| Crystal | Case | Functional | Remark | Δγ_GB (specific resistance change from the clean GB) [fΩ m²] | Area-normalized resistance [fΩ m²] | Average electron reflection coefficient [%] | Landauer G/A [×10¹⁵ S/m²] |
|---|---|---|---|---|---|---|---|
| NiAl (CsCl-type) Σ7(321)[-111] STGB with S substituted for Ni | GB solute coverage = 3.26 atoms nm⁻² | PBEsol + Landauer transport | the same calculation in r2SCAN missed its lab check on pure metals' clean boundaries; the solute changed the boundary's structure; may not be converged | 0.663 | 1.37 | 59.0 | 0.4303 |
| C at the Σ13(510)[001] symmetric tilt GB in bcc Mo | interstitial dopant, areal concentration 1.32×10¹⁸ m⁻² | PBEsol + Landauer transport | the same calculation in r2SCAN missed its lab check on pure metals' clean boundaries; may not be converged | 0.006 | 0.566 | 41.9 | 0.7394 |